{"compound": "α-quartz SiO₂(10-10) (7.6 vicinal silanols nm⁻²)", "system": "band of the Si-O stretch of OH bonded to Si (mixed with the motion of the slab's own bonds; the highest in wavenumber of 3 such; one mode per cell) at the reacting site after the step O-H* + HfCl4 → O-HfCl3* + HCl, computational cell 1.3 nm² in area", "method": "r²SCAN+rVV10", "remark": "the product may have lower forms", "mean length of the bonds involved in the stretch [Å]": 1.604, "Cartesian interatomic force constant along the bond [eV/Å²]": 30.5, "relative weight of the specified vibration in the band [%]": 63}